crystal	space group	system	theory	remark	smallest-magnitude principal value of the ⁷³Ge hyperfine tensor [MHz]	⁷³Ge principal hyperfine coupling constant of intermediate magnitude [MHz]	⁷³Ge A-tensor eigenvalue of largest magnitude [MHz]
wurtzite AlN	P63mc	Ge on Al's site next to a vacancy of Al, charge +1, spin 3/2, about Cs symmetry, nucleus: Ge with 4 N at 1.81 to 1.89 Å, part of the defect, 3.75 Å from the atom with the most spin	HSE	the isotropic part lacks core polarization	1.19	1.27	1.31
Ge	-	Co at an interstitial site, at the measured lattice, charge +1, spin 1, about Td symmetry, nucleus: Ge with 4 Ge at 2.45 Å, 4.69 Å from the atom with the most spin, mean of 12 alike	HSE	the isotropic part lacks core polarization	-1.68	-1.70	-2.19